| Crystal | Case | Method | Result |
|---|---|---|---|
| w-GaN:Yb with Yb at 8.33% of cation sites | stress-free, one quasi-random Ga44Yb4N48 cell | r2SCAN+rVV10 | effective coordination number (ECN) of Ga 4.0; average bond length of Ga 1.951 Å; effective coordination number (ECN) of Yb 4.0; average bond length of Yb 2.162 Å; effective coordination number (ECN) of N 3.9; average bond length of N 1.959 Å |
| halite-type Ga0.75Sc0.25N with yttrium replacing 4.17% of the host cations | stress-free, one quasi-random Ga34Sc12Y2N48 cell | r2SCAN+rVV10 | effective coordination number (ECN) of Ga 5.9; average bond length of Ga 2.136 Å; effective coordination number (ECN) of Sc 5.9; average bond length of Sc 2.198 Å; effective coordination number (ECN) of Y 5.9; average bond length of Y 2.269 Å |